DFT-LDA predicts that the (112̄0) surface plane of BeGePAs (#160) (7.6 Å thick film) has an EA of 5.03 eV. GGA-PBEsol predicts that the neutral O interstitial (Oᵢ) in ZrHfH₄ (#74) (24 atoms/cell) has a near-Fermi-level density of states (DOS, window half-width ≈ 0.4 eV) of 0.245 states/eV per atom. MACE-MPA-0+D3(BJ) (machine-learned potential) gives a neutral Se vacancy (V_Se) (site 2 of 3) in W₂SSe₃ (#156) (24 atoms per supercell, pure elements as reference) an E_f of 2.81 eV. In experiments on ZrC (Fm-3m), the formation enthalpy is -47.7 kcal/mol (298 K). GGA-PBEsol predicts that rock-salt ZrC has a formation energy from the elements of -0.93 eV atom⁻¹. GGA-PBEsol predicts that the (110) surface plane of Ni₃Pd (#47) (6.2 Å thick film) has a total magnetic moment per atom of 0.66 μ_B/atom. GGA-PBEsol gives the (010) surface plane of B₄N₃P (#8) (3.9 Å thick film) an ionization potential of 5.39 eV. GGA-PBEsol predicts that a neutral Si vacancy (V_Si) (site 2 of 8) in GeSi₂ (#8) (36 atoms/cell) (remark: doubtful) has a total spin moment per cell of 0.253 μB and a maximum site-projected spin moment of 0.033 μB. GGA-PBEsol predicts that GeSiO4 (Pmn21) has a theoretical smallest valence-to-conduction band gap at the same k-point of 3.257 eV.